With DFT-r2SCAN, we obtain for Ta on the W site at the (114)[1-10] symmetric tilt grain boundary in C11b WSi2 (substituting for W 2.5 Å from the boundary plane, one solute atom per 0.82 nm²) (remark: not checked against measurements) a ΔE_seg from a substitutional site in bulk WSi2 (negative = attractive) of -0.02 eV.